Simulation summary

Q: What does r2SCAN on HSE06 geometries give for the zirconium–zirconium complex (ZrAl–ZrAl) in corundum (aluminium oxide) (charge +1, spin 1/2, about D3 symmetry, nucleus: Al with 6 O at 1.83 to 2.01 Å, 3.51 Å from the atom with the most spin, mean of 6 alike) (remark: the isotropic part lacks core polarization)?
A: The ²⁷Al isotropic hyperfine coupling constant is 2.15 MHz and the ²⁷Al dipolar hyperfine coupling b (A∥ = a_iso + 2b) is 0.37 MHz.

Q: What does harmonic transition-state theory on r2SCAN+rVV10//rev-vdW-DF2 give for the reaction SiH3CH3* → CH3* + SiH3* on Co/Si-terminated CoSi2(110) (remark: the same calculation in rev-vdW-DF2 missed its lab check on barriers; it probably has a faster way to split; only an estimate, as no saddle converged)?
A: The decadic logarithm of the forward rate coefficient in s⁻¹ at 200 °C is 4.8, the decadic logarithm of the forward rate coefficient in s⁻¹ at 300 °C is 5.8, the decadic logarithm of the forward rate coefficient in s⁻¹ at 400 °C is 6.5, the log10(k_rev/s⁻¹) at 300 °C, per site at unit coverages is -0.9 and the log10 of the fraction of gas-phase collisions with the surface that lead to reaction at 300 °C is -5.9.

Task: estimate the RPBE on r2SCAN geometries result for dissolved Sb in RuAl [Pm-3m] (rich limits set by the pure elements or spontaneous vacancies, ignoring other compounds) (remark: the same calculation in r2SCAN missed its lab check; may not be converged with the cell's size; this route is in doubt).
Answer: equilibrium activation energy Q for diffusion via Ru vacancies in the Ru-rich limit, measured from its lowest-energy site 5.49 eV and Q (V_Ru mechanism, equilibrium, Al-rich, from the most stable site) 2.40 eV

Task: estimate the r2SCAN+rVV10//rev-vdW-DF2 result for the reaction SiHCl3* → SiHCl2* + Cl* on Co/Si-terminated CoSi(100) precovered with 3.2 Me-amd per nm² (1.56 nm² cell, Me-amd: N,N'-dimethylacetamidinate) (remark: the same calculation in rev-vdW-DF2 missed its lab check on clean surfaces' barriers; the layer has a lower arrangement that the search missed; the barrier may be too low, as DFT didn't follow the whole path; the slab's lower magnetic state isn't used).
Answer: activation barrier relative to the adsorbed reactant 0.74 eV and transition-state energy relative to the gas-phase reactant 0.14 eV